Calculated properties

| formula | space group | case | method | result |
|---|---|---|---|---|
| FeNi3Al2Si2 | #1 | - | r2SCAN | mean atomic volume 11.4 Å3/atom |
| KNaNi2O4 | C2/m | double counting: following, kelvin: 600 | PBEsol+DMFT at 600 K | magnetic-ion contribution to the states at the poorer edge of that gap 0.0 % |
| Mn3Co4Ga | P4/mmm | - | r2SCAN | magnetization M 1.51 μB/atom |
| Li3AlF6 | #146 | - | PBE0 | theoretical E_g (direct) 11.63 eV; mass density 2.87 g cm⁻³; formation energy ΔE_cp relative to the most competing phases 10 meV per atom |
| LiNi4O4F | #129 | - | r2SCAN+U | mean atomic volume 9.0 Å3/atom |
| Lu2Ir3Ge | #194 | - | r2SCAN | mean atomic volume 17.2 Å3/atom |
| S3O5F6 | #1 | - | r2SCAN+D4 | formation energy -1.58 eV per atom |
| LuBi2InO6 | R3 | - | r2SCAN+U | formation energy -2.12 eV per atom |